DFT results

We ran a photovoltaic cell's simulation (drift-diffusion, with HSE06's gap and AMSET on r²SCAN's bands) on cubic AsPPt [P2₁3] (light: sun, lifetime: 1, gap: HSE06, bands: semilocal) and found that its PCE under solar illumination is 6.7 %, its PV cell open circuit voltage under solar irradiation is 0.50 V, its short-circuit current per unit incident power under solar illumination is 187 mA/W and its FF under sunlight is 71 %.